hybrid DFT (HSE06) gives Ge on As's site in zinc-blende AlAs (F-43m) (charge +1, 2 unpaired electrons) (remark: rough, as its electronic state depends on the k-points) an on-site spring constant k_min of germanium in the most compliant direction of 4.4 eV/Å², an on-site IFC of Ge (intermediate axis) of 4.4 eV/Å² and an on-site IFC of Ge (stiffest axis) of 10.8 eV/Å².